First-principles data

formula, system, functional, remark, "Ir–C distance in the transition state, breaking bond [Å]", "imaginary frequency of the transition state (magnitude, rigid slab) [1/cm]", net Bader charge of the adsorbate at the transition state [e], ΔE_ZPE‡ for the forward reaction [eV]
reaction Ir(C2H4)2(acac)* → Ir(C2H4)(acac)* + C2H4* on Ir(211) precovered with 1.6 acac per nm², "1.82 nm² cell, acac: acetylacetonate", rev-vdW-DF2, "the layer has a lower arrangement that the search missed; the barrier may be too high, as the path starts above the reactants' lowest state; the layer rearranges into a higher form than its reference, and a lower one may exist; the search may have missed a lower arrangement of the layer; DFT didn't follow the whole path", 2.14, 225, 0.10, -0.08